Calculated properties

## PdPt2Ni2Ru in I-4m2
HSE06 hybrid DFT results
remark: doubtful: the cells may be in different spin or electronic states, so their differences needn't come from the stated change
spin polarisation near the Fermi level: -6.07 %
maximum atom-resolved spin moment: 1.467 μB

## GeSe2 (germanium diselenide) in I-42d, biaxial ε∥ = +1.6%, (001) plane
LAK results
electron effective mass m*: 0.75 m_0

## TlGeP in P3m1
OFR2 results
remark: doubtful: it includes the strain energy of another functional's geometry
formation energy from the elements: 0.12 eV per atom

## Sr2CuO3 in Immm
r2SCAN+D3(BJ) results
average DOS within approximately ±0.2 eV of the Fermi level: 0.116 states/eV per atom

## TaS2 (tantalum(IV) sulfide) in Fmm2, orthorhombic Fmm2 starting geometry
HSE06+D3(BJ) results
formation energy from the elements: -1.27 eV per atom
measured: TaS2 (hexagonal): formation enthalpy -354 kJ/mol (298 K)

## Cu2SiSe4 in I-42m
BEEF-vdW results
computed band-gap energy: 0.00 eV

## Al2In2NP3 in P3m1
AM05 results
computed band-gap energy: 0.00 eV

## Ge2Sn4Se5Te in P3m1, [1-100]–[11-20] shear strain: +1.5%
DFT (PBEsol) results
strain energy: 0.619 meV/atom
shear stress τ: 0.522 GPa

## Sc3SbSe2Te4 in Pm
r2SCAN+D3(BJ) results
cell volume per atom: 28.5 Å3/atom

## C10H6O6 in C2/c, at p = 6 GPa
rVV10 results
computed band-gap energy: 1.90 eV

## Ga2InBSb4 in R3m
DFT (PBEsol) results
formation energy from the elements: 0.18 eV per atom

## Ba10N4SeS3 in P1
DFT (PBEsol) results
formation energy from the elements: -1.17 eV per atom

## TaNi2Mo8 in C2/m
SevenNet-l3i5 (machine-learned potential) results
cell volume per atom: 15.4 Å3/atom

## Co2PtPd in Pmmm
SOGGA results
net spin moment: 1.10 μB per atom

## IrSn4 in Ccce, +2% uniaxial strain along [001]
r2SCAN meta-GGA results
remark: doubtful
average DOS within approximately ±0.2 eV of the Fermi level: 0.385 states/eV per atom
strain energy: 3.778 meV/atom

## LiFeCrF6 in C2/c
PBE+U results
length of lattice vector a: 5.115 Å
unit-cell edge length b: 8.733 Å
c-axis length: 9.237 Å
lattice parameter β (conventional cell): 90.10 deg

## InZr2N MAX phase
r2SCAN+rVV10 results
average DOS within approximately ±0.2 eV of the Fermi level: 0.401 states/eV per atom

## AlPdMg2 in P4/mmm
LAK results
cell volume per atom: 17.2 Å3/atom

## Pt6GaGe in I-42m, -1.6% biaxial strain in the (001) plane
HISS+SOC results
average DOS within approximately ±0.2 eV of the Fermi level: 0.451 states/eV per atom

## zinc-blende HgSe in F-43m, +1.5% shear strain between [001] and [110]
PET-OMat-S (machine-learned potential) results
strain energy: 0.435 meV/atom
shear stress τ: 0.315 GPa

## Ni7Ta in P-6m2
r2SCAN meta-GGA results
remark: doubtful: the average over energy may be far from the value at the Fermi level itself, and can even change the other way
average DOS within approximately ±0.2 eV of the Fermi level: 1.413 states/eV per atom

## Nb6PbO16 in Amm2
HISS results
computed band-gap energy: 3.60 eV

## GaIn2P2As in Cm
DFT (PBEsol) results
computed band-gap energy: 0.37 eV

## FeRbO6I in P312
SCAN results
maximum atom-resolved spin moment: 1.689 μB